Calculated properties

Br9Cs3Sb2 (space group #164) by r2SCAN+D3 -> E_f -1.4 eV/atom
GdRu2 (space group #194) by DFT (LDA) -> net magnetization 2.3 μ_B/atom; vs lab value: saturation moment per atom 2.1 μB (MgZn2 type, 0 K)